Computed values

- Ag at the Σ5 (310)[001] symmetric tilt grain boundary in fcc Ir, substituting on the most open Ir site, one solute atom per 0.94 nm²: r2SCAN (remark: this method missed its lab check) segregation energy from a substitutional site in bulk Ir (negative if bound) -1.04 eV
- Mn segregated to the coincidence interface between Ir(111) and TiN(001), one solute atom per 1.02 nm², matched at 16:11 surface cells, rotated by 4.3°, TiN strained by 3.6% and 0.3%: r2SCAN (remark: not checked against measurements; an idealized interface, with no sites tried inside the TiN) segregation energy from a substitutional site in bulk Ir (negative if bound) (most stable site) -0.20 eV
- fluorine segregated at the Ir(111)∥N-terminated wz-AlN(000-1) coincidence interface, one solute atom per 0.77 nm², matched at 4:3 surface cells, rotated by 30°, AlN strained by 1% and 1%: PBEsol (remark: not checked against measurements; an idealized interface, with no sites tried inside the AlN) segregation energy from a substitutional site in bulk Ir (negative if bound) (most stable site) -3.44 eV